DFT results

| compound | space group | case | theory | remark | result |
|---|---|---|---|---|---|
| bulk Si (Fd-3m) containing Ga_Si defects at a site fraction of 1.85% (9.2×10²⁰ cm⁻³) | - | periodic array of neutral dopants, at the undoped r2SCAN lattice, no spin-orbit coupling | TASK on r²SCAN geometries | the same calculation in HSE06 missed its lab check | computed change in the band gap (undoped host with as many holes in jellium) 0.020 eV; optical effective mass (undoped host with as many holes in jellium) 0.339 m_e; unscreened plasma energy (undoped host with as many holes in jellium) 1.93 eV |
| HfCl4 adsorbed on θ-TaN(0001), with a full layer of NH in the places of the next N | - | coverage 1.12 per nm², intact | rev-vdW-DF2 | not checked against measurements; an idealized termination | adsorption energy (negative if bound) -1.13 eV |
| oxidative addition reaction Ru(C6H6) + H2O → RuH(C6H6)(OH) in the gas phase | - | - | CCSD(T)//ωB97X-D3(BJ) (ωB97X-V for some structures) | the same calculation in ωB97M-V missed its lab check on transition metals' reaction enthalpies | reaction enthalpy at 298 K -165.4 kJ/mol |
| Ge at the fcc Cu Σ5 (210)[001] symmetric tilt GB | - | one solute atom per 0.86 nm² | r²SCAN | this method missed its lab check | segregation energy from a substitutional site in bulk Cu (negative if bound) (most stable site) -0.42 eV |
| Cu2O(100) with a bridging OH density of 5.6 nm⁻², as a model of the native oxide on Cu | - | reaction O-H* + HfI4 → O-HfI3* + HI, 1.43 nm² cell, gas at 10 Pa | transition-state theory on HSE06-D3(BJ)//r²SCAN+rVV10 | r2SCAN+rVV10 missed its lab check on sticking probabilities; includes a rearrangement of the surface; with estimated vibrations | log10 of the net rate per site in s⁻¹, ignoring competing reactions (150 °C) -2.8; log10 of the net rate per site in s⁻¹, ignoring competing reactions (250 °C) 0.1; log10 of the net rate per site in s⁻¹, ignoring competing reactions (350 °C) 2.1; log10 of the net rate per site in s⁻¹, ignoring competing reactions (450 °C) 3.3 |
| niobium dioxide (NbO2) | I41/a | - | rev-vdW-DF2 | - | shortest Nb-Nb distance 2.721 Å; shortest Nb-O distance 1.933 Å; shortest O-O distance 2.695 Å |
| clean Ru(0001) | - | reaction Hf(NMe2)4 → Hf(NMe2)3* + NMe2* (Hf(NMe2)4 = tetrakis(dimethylamido)hafnium) at a full inhibitor layer of ethanol (bound by EtOH → C2H5O* + ½ H2; 5.7 per nm²), 1.57 nm² cell, gas at 10 Pa | transition-state theory on rev-vdW-DF2//r²SCAN+rVV10 | not checked against measurements; from a constrained structure, not a true saddle; the inhibitors move aside, over an unknown barrier; with estimated vibrations | log10 of the rate constant of the reaction from the adsorbed state in s⁻¹ (250 °C) -18.3 |
| hydroxylated bixbyite Y2O3(111) surface with 3.1 bridging OH/nm² | - | band of the O-H stretch of OH bonded to three Y (6 modes per cell), 1.9 nm² cell | r²SCAN+rVV10 | - | mean length of the stretching bonds 0.961 Å; Cartesian force constant between the bond's two atoms (along the bond) 50.1 eV/Å² |